Calculated properties

## Au5Ge3F [C2/m, No. 12]
r²SCAN results
volume: 19 Å³/atom

## V5O6 [P-1, No. 2]
r²SCAN results
shear modulus: 83 GPa
Young's modulus: 215 GPa

## CrThN2 [P4/mmm, No. 123]
r²SCAN results
largest atomic moment: 2.08 μB
magnetisation: 0.00 T
size of the spin polarisation at Fermi level: 0.00 %
lead of parallel spins over the best other order: -219.9 meV per magnetic atom

## ordered W0.5Mo0.5S2 [Pmm2, No. 25], (010) slab
r2SCAN+rVV10 results
surface energy: 0.1 J/m2

## Pd2Au2MoTe5 [Cmcm]
r2SCAN+rVV10 results
net magnetic moment: 0.0 μB/atom

## HgBeO2 [P21]
r2SCAN+rVV10 results
formation energy: -1.7 eV/atom

## In3B4 [P-3m1, No. 164]
r²SCAN results
density: 5.74 g/cm³
energy above competing phases: 91 meV/atom
cohesive energy: 4.47 eV/atom
states at Fermi level: 0.18 per eV per atom

## Ti5Ge [P21/m, No. 11]
r²SCAN results
formation energy: -0.3 eV/atom

## ScGaHfO5 [P-1]
r2SCAN+rVV10 results
density: 7.08 g/cm³
energy above competing phases: 30 meV/atom
cohesive energy: 6.84 eV/atom

## Zn3Be2O5 [Pna21]
r²SCAN results
density: 5.14 g/cm³
energy above competing phases: 28 meV/atom
cohesive energy: 4.77 eV/atom

## Ni3Mo2N4 [P2/m, No. 10]
r²SCAN results
net magnetic moment: 0.1 μB/atom

## Nd2PdPb [P42/mnm, No. 136]
r²SCAN results
volume: 29 Å³/atom